DFT results

[HSE06] interstitial H near the a-Al₂O₃/a-SiO₂ interface, within amorphous Al₂O₃, 2.6 Å off interface 1, attached to 1 O in charge state q = +1, to 2 Al in charge state q = -1 (remark: one site in one model; a metastable level; includes a wider rearrangement of the stack; the H stays a proton, with its electrons on the stack's own atoms; this method missed its lab check; includes rebonding): vertical transition level relative to the a-Al₂O₃ valence band maximum, q = 0 → +1 = 1.81 eV, relaxation energy after the vertical transition from charge 0 to +1 = 3.04 eV, mass-weighted distortion ΔQ (+1/0) = 11.2 amu^½ Å